DFT results

At the DFT-PBE level, HfTiSi2 [Pmc2_1, orthorhombic] shows an E_f of -0.77 eV/atom.

According to DFT (r2SCAN), TaNbO5 [Pmc2_1, orthorhombic] has an E_f of -2.93 eV/atom.